Simulation summary

Cs2PbGe (I41cd) by HSE06 → calculated band gap 1.1 eV
cubic Li₃PoF (Pm3̄m) by HSE06 → calculated minimum direct energy gap 3.15 eV, D_calc 5.27 g cm⁻³, E_compound − E_competing phases 79 meV per atom